* dissociation of adsorbed Si3H8 into adsorbed SiH3SiH2SiH2 and H on PF3-precovered Co/Si-terminated CoSi(100) (4.3 PF3/nm²), cell cross-section 1.17 nm^2: optB88-vdW//rev-vdW-DF2 (remark: not checked against measurements; an adsorbed state may be short-lived) reaction energy (each species adsorbed separately) -0.02 eV
* Hf1 O4 Zr1 in Pc, lanthanum–hydrogen complex (La(Hf)–H(i)), polar orthorhombic phase, Hf and Zr in alternate (001) planes, charge 0, atom: O with 1 H at 0.98 Å, 1 Hf at 2.11 Å, 1 Zr at 2.28 Å and 1 La at 2.46 Å, 1.0 Å from the defect: HSE06 ΔSCF on r2SCAN geometries (remark: such values missed their lab check) core-level O 1s binding-energy shift (relative to the same site in the perfect crystal) 2.22 eV, core-level O 1s binding-energy shift (relative to the mean over O's sites in the perfect crystal) 1.98 eV
* HF attack in aqueous solution that breaks the Si–Si bond of the silicon model compound SiH3-SiH3, 1 additional explicit water molecule(s), etchant 1 mol/L, direct mechanism without adduct: DLPNO-CCSD(T)/CBS//B3LYP-D4 plus ωB97M-V/SMD solvation (remark: this method missed its lab check; a structure keeps a stray imaginary mode) Gibbs energy of the transition state relative to the separated reactants (Si-F forms, Si-Si breaks and 2 H transfers, 25 °C) 160.4 kJ/mol
* SiO2/Si0.75Ge0.25(001) strained to Si, added O atom (bonded to 1 H at 0.96 Å and 1 Si at 1.64 Å with an angle of 119°; 0.6 Å into the amorphous SiO2 from the interface) at a Si dangling bond (backed by two Si and one Ge, a model of the Pb1 centre) with added OH (charge 0; 0.2 Å into the amorphous SiO2 from the interface) in a stack: DFT-HSE06 (remark: one small model of the interface; the alloy is an ordered stand-in) intrinsic-atomic-orbital (IAO) charge of O (ground state) -0.83 e